{"formula": "TbNiGa", "sg": "Pnma, #62", "xc": "r2SCAN meta-GGA", "Tb 5d PDOS at EF (states/eV/Tb atom)": 0.60, "Ni 3d PDOS at EF (states/eV/Ni atom)": 0.40, "Ga 4s PDOS at EF (states/eV/Ga atom)": 0.035, "Ga 4p PDOS at EF (states/eV/Ga atom)": 0.58}
{"formula": "C15 CaNi₂", "xc": "r2SCAN meta-GGA", "Ca 3d PDOS at EF (states/eV/Ca atom)": 0.21, "Ni 3d PDOS at EF (states/eV/Ni atom)": 0.79}
{"formula": "Ba₅Pt₂", "sg": "C2/c, #15", "xc": "r2SCAN meta-GGA", "Ba 5d PDOS at EF (states/eV/Ba atom)": 0.79, "Pt 5d PDOS at EF (states/eV/Pt atom)": 0.084}
{"formula": "Ca₂TiRh₅Si₂", "sg": "P4/mbm, #127", "xc": "r2SCAN meta-GGA", "Ca 3d PDOS at EF (states/eV/Ca atom)": 0.096, "Ti 3d PDOS at EF (states/eV/Ti atom)": 0.56, "Rh 4d PDOS at EF (states/eV/Rh atom)": 0.31, "Si 3p PDOS at EF (states/eV/Si atom)": 0.15}
{"formula": "Mg₆Ag₅Sn", "sg": "Immm, #71", "xc": "r2SCAN meta-GGA", "Ag 4d PDOS at EF (states/eV/Ag atom)": 0.024, "Sn 5s PDOS at EF (states/eV/Sn atom)": 0.058, "Sn 5p PDOS at EF (states/eV/Sn atom)": 0.37}
{"formula": "CaCu₂", "sg": "P6/mmm, #191", "xc": "r2SCAN meta-GGA", "Ca 3d PDOS at EF (states/eV/Ca atom)": 0.33, "Cu 3d PDOS at EF (states/eV/Cu atom)": 0.065}
{"formula": "NbMn₂ Laves phase", "xc": "r2SCAN meta-GGA", "Nb 4d PDOS at EF (states/eV/Nb atom)": 1.04, "Mn 3d PDOS at EF (states/eV/Mn atom)": 0.49}
{"formula": "ScZrCoNi", "sg": "F-43m", "xc": "r2SCAN meta-GGA", "Sc 3d PDOS at EF (states/eV/Sc atom)": 0.52, "Zr 4d PDOS at EF (states/eV/Zr atom)": 0.77, "Co 3d PDOS at EF (states/eV/Co atom)": 0.38, "Ni 3d PDOS at EF (states/eV/Ni atom)": 0.78}